Ni₂RuCo₃Sc₆ in I4mm | DFT-LDA (remark: doubtful: it includes the strain energy of another functional's geometry) | formation energy referenced to the P4/mmm phases of Sc₃Ru₂Ni and Sc₃Co₂Ni: -7.433 meV/atom